DFT results

When Ti incorporated on the Sc sublattice in cubic ScRh<sub>3</sub>C in Pm-3m, cubic (site fraction 1/8) is calculated with PBEsol (remark: doubtful), the substitution energy is 1.31 eV. When a neutral native O interstitial in cubic Ba<sub>2</sub>ScHfO<sub>6</sub> in Fm-3m, cubic (30-atom supercell) is calculated with BLYP, the DOS near E<sub>F</sub> (about ±0.4 eV) is 0.652 states/eV per atom. We ran LDA on a neutral native As interstitial in rhombohedral Sr<sub>2</sub>AsCl in R-3m, rhombohedral (28-atom supercell) and found that its net magnetic moment of the simulation cell (spin only) is 1 μ_B and its largest on-site spin moment is 0.330 μ_B. When a neutral Nb vacancy (site 3 of 5) in HfNb11 in C2/m (36-atom cell) is calculated with HSE03, the DOS near E<sub>F</sub> (about ±0.4 eV) is 1.177 states/eV per atom. When monoclinic Cd<sub>2</sub>Zn<sub>3</sub>SSe<sub>4</sub>(100) in C2, monoclinic (thickness t = 4.6 Å) is calculated with HSE06, the ionisation energy is 6.53 eV. We ran BEEF-vdW on Sn incorporated on the In sublattice in tetragonal Ba<sub>2</sub>SrIn in P4/mmm, tetragonal (Sn doping level: 25%) and found that its DOS near E<sub>F</sub> (about ±0.4 eV) is 1.157 states/eV per atom. When triclinic Zr<sub>3</sub>TiNb<sub>2</sub>N<sub>6</sub> in P1, triclinic is calculated with r2SCAN, the DOS near E<sub>F</sub> (about ±0.4 eV) is 0.363 states/eV per atom. When the (001) surface of SrAuP in P213 (9.8 Å film) is calculated with HISS, the ionisation energy is 4.18 eV. We ran LDA on a neutral Ga vacancy (next to 7 Ga, 6 Ni and 1 Sc) in ScNi5Ga7 in C2 (26-atom cell, from the pure elements) (remark: doubtful: it includes the strain energy of another functional's geometry) and found that its E<sub>form</sub> is 1.31 eV. When orthorhombic Cu<sub>4</sub>In<sub>4</sub>Se<sub>5</sub>S<sub>3</sub> in Imm2, orthorhombic is calculated with PBEsol, the formation energy from the elements is -0.44 eV/atom. When orthorhombic TiSi(010) in Cmcm, orthorhombic (thickness t = 18.6 Å) is calculated with PET-OMat-S (machine-learned potential), the specific surface energy is 1.69 J m⁻². We ran HSE06 on tetragonal YTaO<sub>4</sub>(110) in I4<sub>1</sub>md, tetragonal (thickness t = 9.8 Å) and found that its theoretical bandgap is 5.42 eV. Measurements on bulk YTaO4 (phase not stated) find an optical gap of 5.2 eV (luminescence excitation spectrum). We ran r²SCAN+SOC on Au substituting for Pt (next to 12 Pt) in Ru2Pt3 in R-3m (1 in 21) and found that its DOS near E<sub>F</sub> (about ±0.4 eV) is 0.992 states/eV per atom. We ran HSE06 on AlB2-type UB<sub>2</sub>(10-11) (thickness t = 11.0 Å) and found that its DOS near E<sub>F</sub> (about ±0.2 eV) is 0.501 states/eV per atom. We ran r²SCAN+SOC on tetragonal Ca<sub>5</sub>Ag(110) in P4/mmm, tetragonal (thickness t = 8.0 Å) (remark: doubtful: it includes the strain energy of another functional's geometry) and found that its specific surface energy is 0.53 J m⁻². We ran GAM on the (110) surface of Pt4Ni4Ga in I4/mmm (11.1 Å film) and found that its DOS near E<sub>F</sub> (about ±0.2 eV) is 1.212 states/eV per atom, its DOS spin polarization near E<sub>F</sub> is -60.54 % and its largest on-site spin moment is 0.697 μ_B.